Computed values

| Formula | Symmetry | Method | Remark | Result | measured |
|---|---|---|---|---|---|
| rhombohedral EuPF6Br | R3m, No. 160 | r2SCAN+U, with Eu²⁺ and U = 5 eV | - | position of the lowest empty 4f level by r2SCAN+U 12.1 eV; position of the highest filled 4f level by r2SCAN+U 1.3 eV | - |
| cubic Tc-Pt compound TcPt3 | Pm-3m, No. 221 | r2SCAN | - | largest atomic moment 2.23 μB; magnetisation 0.63 T; size of the spin polarisation at Fermi level 43 % | - |
| cubic chromium sulfide (CrS) | F-43m, No. 216 | r2SCAN | the magnetic order is undecided | largest atomic moment 3.33 μB; magnetisation 0.00 T; size of the spin polarisation at Fermi level 0.0 %; lead of parallel spins over the best other order 0.0 meV per magnetic atom | CrS (monoclinic, C2/c): ordered moment = 3.4 μB (for Cr, neutron diffraction) |
| BaY2ThO6 | P-3m1 | r2SCAN | - | magnetic moment 0.0 μB/atom | - |
| monoclinic manganese molybdenum fluoride (MnMoF5) | C2/c, No. 15 | r2SCAN+U | - | volume 18 Å³/atom | - |
| tetragonal rubidium manganese fluoride (Rb2MnF4) | I-42m, No. 121 | r2SCAN+U | - | magnetic moment 0.7 μB/atom | - |
| Ti2Sb | I4/mmm | PBE | - | volume 19 Å³/atom | - |
| monoclinic rubidium yttrium fluoride (Rb3YF6) | P21/c, No. 14 | r2SCAN | - | centre of the filled Rb p states -6.73 eV; height of the F p band's lower edge above the Rb p band's upper edge 5.17 eV | - |